Simulation summary

- amorphous Si2N2O, Ni on Si's site: hybrid DFT (HSE06) (remark: this method missed its lab check in oxides; a learned potential made the glass; only 3 of 6 sites gave a value) σ[ε_vert(+1→0) − E_VBM] over sites 0.56 eV
- amorphous Si4O5N2, interstitial Ni: hybrid DFT (HSE06) (remark: this method missed its lab check in oxides; a learned potential made the glass; HSE06 spreads holes too much in silica) σ[ε_vert(+1→0) − E_VBM] over sites 0.47 eV
- amorphous O66.67Ge33.33, interstitial Cu atom (Cu_i): hybrid DFT (HSE06) (remark: this method missed its lab check; a learned potential made the glass) σ[ε_vert(0→+1) − E_VBM] over sites 0.53 eV
- amorphous O66.67Ti33.33, Ni on the Ti site (Ni_Ti): hybrid DFT (HSE06) (remark: this method missed its lab check; a learned potential made the glass) σ[ε_vert(-1→-2) − E_VBM] over sites 0.36 eV, σ[ε_vert(-2→-1) − E_VBM] over sites 0.19 eV